Computed values

## Cu2MgGeSe4 in I-42m
strained cells' stresses (r2SCAN) results
longitudinal elastic constant c_l (input to AMSET): 97 GPa

## NaTlS2 in Pna21
r2SCANh results
ε_∞: 4.84
lowest optical phonon frequency at Γ: 36 cm^-1
maximum phonon frequency ω_max at Γ (with NAC): 322 cm^-1

## PtSiSb in Pbca, temperature: 300
HSE06 results
remark: k-mesh untested
κ_L along the highest-κ_L direction (BTE, HSE06, 300 K): 23.32 W/(m·K)
isotopically pure mean κ_L at room temperature (HSE06, BTE): 18.70 W/(m·K)
aa component of the lattice thermal conductivity tensor at room temperature (phonon Boltzmann equation, DFT-HSE06): 23.32 W/(m·K)
lattice contribution to the thermal conductivity along b at room temperature (Boltzmann transport, HSE06 hybrid functional): 17.64 W/(m·K)
lattice part of the thermal conductivity parallel to c at room temperature (Boltzmann transport theory, HSE06 hybrid DFT): 14.32 W/(m·K)

## In2AlN3 in Cmc21
r2SCAN+rVV10 results
volume: 13.6 A^3/atom

## Ga2GeTe in P-4m2, wavelength: 248
HSE06 with independent particles, at long wavelengths results
static refractive index (HSE06, independent-particle approximation): 3.39
static birefringence Δn (HSE06, IPA): 0.009

## ZrCoGe in Pnma, (210) surface plane
r2SCAN results
surface energy per unit area: 1.88 J/m2

## Sr3Cu4Zn4 in C2/m, spin-restricted
r2SCAN results
crystal density: 5.56 g/cc
atomisation energy per atom: 2.55 eV per atom
N(E_F): 0.516 per eV per atom

## Ti2V2C3 in C2/c
r2SCAN results
volume: 10.8 A^3/atom